DFT results

| Compound | Case | Theory | Remark | EC,K − E_CBM (undoped host) [eV] | Doping-induced change in the energy of the K electron valley above the conduction band edge [eV] | Energy separation of the K valence valley below the VBM in the pristine host [eV] | Change on doping in the depth of the valence valley at K below the valence band edge [eV] |
|---|---|---|---|---|---|---|---|
| 2H-phase MoTe2 (P63/mmc) with 12.5% substitution of V for Mo (dopant density 1.6×10²¹ cm⁻³) | layered bulk, neutral dopants in a periodic supercell, undoped r2SCAN+rVV10 lattice parameters, without SOC | r2SCAN on r2SCAN+rVV10 geometries | not checked against measurements | 0.139 | -0.015 | 0.071 | -0.041 |
| Mo-site-doped 2H-MoTe2 (P63/mmc) with an atomic ratio V/(Mo + V) of 3.12% (4.1×10²⁰ cm⁻³) | layered bulk, neutral dopants in a periodic supercell, undoped r2SCAN+rVV10 lattice parameters, without SOC | r2SCAN on r2SCAN+rVV10 geometries | not checked against measurements | 0.139 | -0.006 | 0.071 | -0.025 |